Simulation summary

[GGA-PBEsol] NbRb₂Cl₄Br₂ (I4/mmm, tetragonal): formation energy = -1.60 eV per atom
[HSE] LaNa₃Cl₆(112̄0) (R3̄, rhombohedral), 10.5-Å-thick slab: electron affinity = 2.16 eV